Simulation summary

- low-cristobalite SiO<sub>2</sub>(101) (single-silanol coverage: 4.9 nm⁻²), band of the O-H stretch of OH bonded to Si (one mode per cell) at the reacting site after the step O-HfBr3* + H → O-HfBr2* + HBr (earlier: HfBr4 binds at O-H and loses Br as HBr), 1.6 nm² cell: DFT (PBEsol) (remark: such values missed their lab check in r2SCAN+rVV10; the product may have lower forms) harmonic wavenumber 3704 cm-1